Calculated properties

r2SCAN+rVV10 predicts that Im-3m Nb(110) on P4/nmm PrOBr(001) has a shortest distance across the interface of 2.70 Å and an interface dipole of 1.00 eV. r2SCAN meta-GGA gives PdSi/Si(111), with interfacial Y an interface energy E_int of 0.35 J/m2. r2SCAN+rVV10 predicts that Pmn21 WTe2(001) on R-3m Bi2Se3(0001) has a shortest distance across the interface of 3.68 Å and an interface dipole of -0.28 eV. r2SCAN+rVV10 predicts that F-43m InAs(110) on Ia-3 Lu2O3(110) has an interface separation energy of 0.69 J/m2, a shortest distance across the interface of 2.18 Å and an interface dipole of 1.61 eV. r2SCAN meta-GGA gives RhSi/SiGe(001) an interface energy E_int of 1.19 J/m2. r2SCAN with HSE06 band edges gives LaNi3 on CdZnTe2(001) (remark: this method failed its lab check) a Schottky barrier Φn of 0.13 eV and a Schottky barrier Φp of 1.35 eV. r2SCAN+rVV10 predicts that NiB(010) on top of Na2Te(110) (remark: this method failed a lab check: work of separation) has an interface separation energy of 0.76 J/m2. r2SCAN+rVV10 with HSE06 band edges predicts that a PtCoO2(0001) contact on InGaSb2(100) [zincblende (110)] (remark: this method failed a lab check: a barrier's change between two metals on one substrate) has a Schottky barrier Φn of -0.17 eV and a Schottky barrier Φp of 0.28 eV. r2SCAN with HSE06 band edges predicts that PtCoO2/InGaAs2(001) (remark: this method failed its lab check) has a Schottky barrier Φn of 0.07 eV and a Schottky barrier Φp of 0.44 eV. r2SCAN+rVV10 predicts that Ir2P(100) on top of SrS2(001) (remark: this method failed a lab check: work of separation) has an interface separation energy of 3.03 J/m2. r2SCAN with HSE06 band edges gives crystalline Al3Ti on ZrO2, with 4.5 O/nm² at the interface (remark: a learned potential made the glass; doubtful) a Schottky barrier Φp of 4.245 eV. r2SCAN+rVV10 predicts that PrMg(110) on top of CdO(100) has a shortest distance across the interface of 1.99 Å and an interface dipole of -0.10 eV. r2SCAN+rVV10 gives LiGa(110) on top of CuScS2(11-20) a shortest distance across the interface of 2.29 Å and an interface dipole of -0.17 eV. r2SCAN+rVV10 predicts that F-43m SiC(110) on Pnnm RuSb2(110) has an interface separation energy of 1.98 J/m2, a shortest distance across the interface of 2.23 Å and an interface dipole of 0.77 eV. r2SCAN+rVV10 with HSE06 band edges gives the InSb(110)/Ca3WO6(010) heterojunction a VBO (film − the substrate) of 3.55 eV and a CBO (film − the substrate) of -0.98 eV. r2SCAN+rVV10 predicts that cubic CdS(110) on top of CuBr(110) has an interface separation work (W_sep) of 0.83 J/m2, a minimum film–substrate interatomic distance of 2.18 Å and an interface dipole of -0.16 eV. r2SCAN+rVV10 with HSE06 band edges predicts that the As2Te3(201)/NaMgAs(001) heterojunction has a VBO (film − the substrate) of -0.49 eV and a CBO (film − the substrate) of -1.58 eV. r2SCAN+rVV10 gives P-4m2 InGaAs2(112) [zincblende (110)] on Imma NiFe2O4(100) [spinel (110)] an interface separation energy of 1.44 J/m2, a shortest distance across the interface of 1.91 Å and an interface dipole of -0.38 eV. r2SCAN meta-GGA gives Hf5Si3/Si(110), with interfacial As an interface energy E_int of 0.81 J/m2. r2SCAN with HSE06 band edges predicts that crystalline W3AlC4 on HfO2, with 4.5 O/nm² at the interface (remark: a learned potential made the glass; doubtful) has a Schottky barrier Φp of 3.946 eV. r2SCAN+rVV10 gives Fe(110) on top of litharge-type SnO(001) a vertical distance across the interface of 2.33 Å. r2SCAN+rVV10 gives CoSn2(110) on top of PtF4(010) (remark: this method failed a lab check: work of separation) an interface separation energy of 3.06 J/m2. r2SCAN+rVV10 gives AcH2(110) on top of YGe(010) an interface separation energy of 1.56 J/m2, a shortest distance across the interface of 2.30 Å and a contact potential difference (CPD) of -0.81 eV. r2SCAN meta-GGA predicts that Ag3Sb on Al2O3 (remark: a learned potential made the glass; this method failed a lab check: effective work function on HfO₂) has an effective work function of 4.450 eV.